| Crystal | Case | Functional | Remark | Atoms-in-molecules (AIM) charge on Ru in the ground state [e] | Bader charge of Ru with the core hole (hole charge included) [e] |
|---|---|---|---|---|---|
| Ru(0001) (clean surface) | surface Ru atom (bonded to 9 Ru, and to 2 C of the adsorbate; 0.1 Å above the adsorbate-free surface's top heavy atom) beside intact adsorbed C2H4, adsorbate coverage of 0.99 per nm² | r2SCAN on r2SCAN+rVV10 geometries | - | 0.11 | -0.18 |
| clean RuAl(110) | surface Ru atom (bonded to 6 Al and 4 Ru, and to Si and I of the adsorbate; 0.2 Å above the adsorbate-free surface's top heavy atom) beside reacted SiH2I2 (split into SiH (on Ru), H (on Ru), I (on Ru) and I (on Al and Ru)), adsorbate coverage of 1.00 per nm² | r2SCAN on r2SCAN+rVV10 geometries | other products may be lower | -1.75 | -1.59 |